Within HSE06-D3(BJ)//r2SCAN+rVV10 with a ωB97M-V cluster correction, the reaction O-H* + Zr(NMe2)4 → O-Zr(NMe2)3* + HNMe2 (first ligand exchange) on a-SiO2 at a surface coverage of 4.1 OH/nm² (1.45 nm² cell) (remark: not checked against measurements; one patch of a glass that a learned potential made) is found to have a reactant adsorption energy (negative if bound) of -1.26 eV.

Pd_4/β-Si3N4(10-10) with surface NH2 and NH densities of 4.5 and 4.5 nm⁻², respectively (lowest form found, unreacted with the surface) was studied in rev-vdW-DF2 (remark: the same calculation in r2SCAN+rVV10 missed its lab check), where its per-atom energy with the bulk metal as zero equals 1.64 eV, its binding energy per atom relative to free atoms (positive = bound) equals 2.39 eV and its reaction energy for dissociation into adsorbed fragments of 2 and 2 atoms equals 1.94 eV.

Co(CH2CHCH2)(CO)3(ads) → Co(CH2CHCH2)(CO)2(ads) + CO(ads) on Co(0001) was studied in r2SCAN+rVV10//rev-vdW-DF2 (remark: the same calculation in rev-vdW-DF2 missed its lab check; its magnetic state may differ from rev-vdW-DF2's; it probably has a faster way to split; the saddle is mainly another motion than the bond's breaking), where its apparent activation barrier, referenced to the gas-phase reactant equals -2.49 eV.

Within r2SCAN meta-GGA, Ta in place of Ru at the RuAl(110) / TiN(111) (Ti-terminated) coincidence interface (substituting on the most compressed Ru site, one solute atom per 1.64 nm², matched at 13:21 surface cells, rotated by 11.3°, TiN strained by 1.7% and -1.2%) (remark: not checked against measurements; an idealized interface, with no sites tried inside the TiN) is found to have a segregation energy relative to a substitutional site in bulk RuAl (negative = favorable segregation) of 0.49 eV.

Within r2SCAN+rVV10, one Re atom on free-standing monolayer 1T-PtSe2 with one Pt vacancy (where it lands from above) (remark: this method missed its lab check) is found to have a z coordinate relative to the sheet's mid-plane of 2.39 Å.

Mg on Al's site next to a vacancy of O in theta-Al2O3 in C2/m (charge 0, spin 1/2, on the O site with 3 Al at a mean 1.83 Å and the Al site with 6 O at a mean 1.93 Å, about C1 symmetry, nucleus: O with 3 Al at 1.74 to 1.89 Å, 1.74 Å from the atom with the most spin, the higher in isotropic coupling's size of 2 such) was studied in PBEsol on HSE06 geometries (remark: this charge is never the stable one), where its a_iso(¹⁷O) equals -30.9 MHz, its anisotropic part b of the ¹⁷O hyperfine interaction (A∥ = a_iso + 2b) equals -6.34 MHz, its ¹⁷O quadrupolar coupling constant C_Q equals 3.79 MHz and its Voronoi spin population of the atom equals 0.042 electrons.

Within rev-vdW-DF2, Al(CH3)2_ad on the IrAl(110) facet terminated by both Al and Ir and already bearing CH2CHCH2 at a surface density of 2.9 nm⁻² (1.02 nm² cell) is found to have a Bader charge on the adsorbate (net) of 0.59 e, an adsorption-induced work function change of 0.31 eV and a highest harmonic vibrational frequency of the adsorbate of 3004 1/cm.

Within harmonic transition-state theory on RPBE//rev-vdW-DF2, H abstraction from adsorbed Mo((CH3)3CN)2(N(CH3)2)2, giving Mo(CH3C(CH2)(CH3)N)((CH3)3CN)(N(CH3)2)2* and H*, on Mo(321) at a NH precoverage of 9.0 nm⁻² (1.67 nm² cell) (remark: the layer rearranges into a higher form than its reference, and a lower one may exist; it may split as it lands; the barrier may be far too high, as the path may not begin at the reactant's lowest pose; the search may have missed a lower arrangement of the layer; may be too fast, as any rise to the separated fragments isn't counted; the reactant is unbound in this method, so this means little) is found to have a log10 k_fwd (s⁻¹) at 200 °C of 1.0, a log10 k_fwd (s⁻¹) at 300 °C of 3.6 and a log10 k_fwd (s⁻¹) at 400 °C of 5.4.